Calculated properties

amorphous Al2O3 film surface with an areal OH density of 7.2/nm², reaction OH* + PhCOOH → C7H5O2* + H2O (PhCOOH = benzoic acid), 1.11 nm² cell, gas at 10 Pa | transition-state theory on HSE06-D3(BJ)//r2SCAN+rVV10 (remark: r2SCAN+rVV10 missed its lab check on sticking probabilities; a lower path may exist; an unconfirmed saddle; one patch of a glass that a learned potential made; the slab has a lower form; with estimated vibrations) | log10 of the reverse rate constant in s⁻¹ (250 °C): 12.1 | log10 of the reaction probability per collision (250 °C): 0.0
the reaction Ti(NH)I* → Ti(NH)* + I* on N/Ti-terminated TiN(100) | harmonic transition-state theory on optB88-vdW//rev-vdW-DF2 (remark: the same calculation in rev-vdW-DF2 missed its lab check on barriers) | log10 of the forward rate constant in s⁻¹ (200 °C): -0.5 | log10 of the forward rate constant in s⁻¹ (300 °C): 1.7 | log10 of the forward rate constant in s⁻¹ (400 °C): 3.3 | log10 of the backward rate constant in s⁻¹ (300 °C, per site at unit coverages): 12.3
amorphous InGaZnO4 (cooled at 3 K/ps), 14 O atoms (those within 4 Å of the defect) at an O vacancy holding one H (charge -1; as H on metal; the missing O was bonded to 1 In and 2 Ga; nearest metals Ga at 1.6 Å, In at 1.6 Å, Ga at 2.2 Å, In at 3.1 Å and Ga at 3.6 Å) | r2SCAN (remark: not checked against measurements; a learned potential made the glass; metals trap two of the electrons, and in HSE06 such forms are almost never as stable as charge +1; without the cell's charged background, about 0.2 eV higher per unit of positive charge) | mean initial-state O 1s binding-energy shift (relative to the same atoms without the defect): -0.20 eV
shorted HfO2 FeCAP (Pca21 phase, (001) orientation) with RuAl(110) on both sides, 8 cation planes thick, CsCl-type RuAl strained to fit the film, abrupt single-domain model, polarization counted from cubic fluorite | LDA on r2SCAN+rVV10 geometries (remark: the same calculation in HSE06 missed its lab check) | electron barrier (interface that the polarization points away from): 1.52 eV | electron barrier (interface that the polarization points toward): 1.93 eV | hole barrier (interface that the polarization points away from): 2.81 eV | hole barrier (interface that the polarization points toward): 2.40 eV
monoclinic (P21/c) Hf0.5Zr0.5O2 with N on 1.56% of the anion sites and F on 1.56% of the anion sites, stress-free, one quasi-random Hf16Zr16O62NF cell | HSE06 (remark: not checked against measurements) | mean optical permittivity: 4.40
wurtzite GaN with Sr on 25% of the cation sites and Ge on 25% of the cation sites, stress-free, one quasi-random Ga24Sr12Ge12N48 cell | HSE06 (remark: not checked against measurements) | longitudinal sound speed along c at open circuit: 6.54 km/s
bare m-HfO2(-111) surface, ordered monolayer of the alcohol C4H10O (R-OH → RO* + H*, R = butyl, H* on a surface anion) | BEEF-vdW on rev-vdW-DF2 geometries (remark: not checked against measurements; a small difference, which magnifies errors; at one density or more, protons moved, so the layer isn't quite the equation's product) | reaction energy per added molecule (on going from 2.29 to 4.58 per nm², negative if favourable): -1.0 eV
the aqueous cleavage of the Si-O bond of Si(OSiH3)(CH3)2-OSiH3 (a cluster model of a low-k organosilicate) by HF, 3 further explicit waters, etchant at 1 mol/L, associative path | ωB97M-V/C-PCM//B3LYP-D4 (remark: this method missed its lab check; the change with temperature is unreliable) | log10 of the Eyring rate per bond in s⁻¹ (80 °C, 1 mol/L of etchant): -3.8
water attack on cluster-modeled SiO2 (Si(OH)2F-OSi(OH)3) with Si-O bond rupture in aqueous solution, 3 further explicit waters, in pure water, associative path | ωB97M-V/SMD//B3LYP-D4 (remark: this method missed its lab check; the change with temperature is unreliable) | Gibbs energy barrier at 80 °C (largest rise from the reactants or any minimum reached first): 62.6 kJ/mol | log10 of the Eyring rate per bond in s⁻¹ (80 °C, in pure water): 3.6 | Gibbs energy barrier at 160 °C (largest rise from the reactants or any minimum reached first): 80.1 kJ/mol | log10 of the Eyring rate per bond in s⁻¹ (160 °C, in pure water): 3.3
beta-Ga2O3 (C2/m), Tc on Ga's site, in its lowest form at each charge | r2SCAN (remark: the supercell may bias an open shell's anisotropy; not checked against measurements) | lowest principal value of the elastic dipole (positive if it expands the crystal) (charge 0): 3.9 eV | middle principal value of the elastic dipole (positive if it expands the crystal) (charge 0): 5.2 eV | highest principal value of the elastic dipole (positive if it expands the crystal) (charge 0): 8.2 eV
one Al atom on free-standing graphene with a single C vacancy, at 2% biaxial tension | HSE06+rVV10 on r2SCAN+rVV10 geometries (remark: not checked against measurements; leaving the opening costs more) | barrier to pass through the sheet from where it lands: 0.44 eV
an adatom of H on free-standing monolayer PdSe2 (pentagonal) | r2SCAN+rVV10 + spin-orbit coupling (remark: such values missed their lab check) | transition level above valence band (+1/0): 0.26 eV | transition level below conduction band (+1/0): 1.34 eV | transition level relative to the vacuum level (+1/0): -5.34 eV | transition level above valence band (0/-1): 1.04 eV | transition level below conduction band (0/-1): 0.57 eV | transition level relative to the vacuum level (0/-1): -4.57 eV
monoclinic ZrO2, space group P21/c, with Y on 9.38% and V on 9.38% of cation sites, stress-free, one quasi-random Zr26Y3V3O64 cell | r2SCAN+rVV10 | mean Bader charge of Y: 2.23 e | mean Bader charge of Zr: 2.68 e | mean Bader charge of V: 2.36 e | mean Bader charge of O: -1.30 e
HF2⁻ attack on a Si(OH)F2-OSiH3 cluster representing SiO2 with Si–O bond rupture in aqueous medium, no further explicit waters, etchant at 1 mol/L, associative path | ωB97M-V/SMD//B3LYP-D4 (remark: this method missed its lab check; with so few waters the separated reactants lie too high, so the etchant seems too reactive) | Gibbs energy of the reactant complex relative to the separated reactants (25 °C): -4.8 kJ/mol | Gibbs energy of the first transition state relative to the separated reactants (Si-F forms, 25 °C): 3.2 kJ/mol | Gibbs energy of the intermediate relative to the separated reactants (adduct, 25 °C): -24.1 kJ/mol | Gibbs energy of the second transition state relative to the separated reactants (Si-O breaks and H transfer, 25 °C): 22.9 kJ/mol | Gibbs energy of the product complex relative to the separated reactants (25 °C): -39.1 kJ/mol
SiH4 adsorbed on hydroxylated α-quartz SiO2(0001) with 9.7 geminal OH groups per nm², coverage 0.70 per nm², intact | RPA@PBEsol//r2SCAN+rVV10 (remark: not checked against measurements) | adsorption energy (negative if bound): -0.13 eV
Be-doped anatase TiO2 (1 Be substituting for Ti and 1 interstitial Be per 16 formula units), lowest arrangement found, stress-free, space group P1, the ideal anatase cell's axes a ≤ b | PBEsol on r2SCAN+rVV10 geometries (remark: not checked against measurements) | mean Born effective charge of Ti along a: 5.89 e | mean Born effective charge of Ti along b: 6.31 e | mean Born effective charge of Ti along c: 5.48 e | mean Born effective charge of Be along a: 2.10 e | mean Born effective charge of Be along b: 2.32 e | mean Born effective charge of Be along c: 2.07 e
amorphous oxide with a metal composition of In:Ga:Zn = 3:2:1, O atom (bonded to 2 In and 1 Ga; 1.89 Å from the defect) at interstitial H (charge +1; as a hydroxyl; nearest metals Ga at 2.4 Å, In at 2.6 Å, Zn at 2.6 Å, Ga at 2.8 Å and In at 3.1 Å) | r2SCAN (remark: not checked against measurements; a learned potential made the glass; without the cell's charged background, about 0.2 eV higher per unit of positive charge; with the core hole its sign may differ) | initial-state O 1s binding-energy shift (relative to its element's mean in the defect-free film): -0.07 eV | initial-state O 1s binding-energy shift (relative to the same atom without the defect): 0.28 eV
tetragonal (P42/nmc) ZrO2 co-doped with 6.25 at.% Y and 6.25 at.% Nb (cation basis), stress-free, one quasi-random Zr28Y2Nb2O64 cell | r2SCAN+rVV10 (remark: not checked against measurements) | mean optical permittivity: 5.11
aqueous conversion of [TeCl3(OH)(H2O)] (distorted square pyramidal, singlet) to [TeCl3(OH)] (seesaw, singlet), balanced by liquid water | PBE0-D3(BJ)/SMD//B3LYP-D4 with no outer waters (remark: not checked against measurements) | standard Gibbs energy change at 25 °C: 8.7 kJ/mol
gaseous MoCp(OMe), name: (cyclopentadienyl)(methoxo)molybdenum | ωB97X-D3(BJ) | zero-point energy: 3.418 eV
O2 adsorbed on Co(0001) precovered with 1 ML H in fcc hollows, coverage 1.19 per nm², intact | r2SCAN+rVV10 (remark: at best metastable, as a reacted form is lower in r2SCAN+rVV10) | net Bader charge on the adsorbate: -0.02 e | work function change on adsorption: 0.02 eV | magnitude of the adsorbate's Hirshfeld spin moment: 1.98 μB
gaseous ZrCl4, 10 Pa in 100 Pa of N2 | unimolecular rate theory on ωB97M-V//PBE0-D3(BJ) (remark: this method missed its lab check on main-group rates) | log10 of an upper bound on the total one-step unimolecular decomposition rate in s⁻¹ (100 °C): -48.9 | log10 of an upper bound on the total one-step unimolecular decomposition rate in s⁻¹ (200 °C): -35.0 | log10 of an upper bound on the total one-step unimolecular decomposition rate in s⁻¹ (300 °C): -26.0 | log10 of an upper bound on the total one-step unimolecular decomposition rate in s⁻¹ (400 °C): -19.9
amorphous Ga-Zn oxide (Ga:Zn = 5:1), Ga atom (bonded to 5 O at 1.82 to 2.17 Å), defect-free, quenched sample 1 | r2SCAN with semicore states (remark: such values missed their lab check; a learned potential made the glass) | quadrupole coupling C_Q of ⁷¹Ga: -18.7 MHz
Hf(NH3)I3/HfN(100) with mixed Hf/N termination | optB88-vdW//rev-vdW-DF2 (remark: the same calculation in rev-vdW-DF2 missed its lab check; the program warned about an electronic state) | formation energy (against Hf(s), HI(g), NH3(g) and H2(g)): -8.15 eV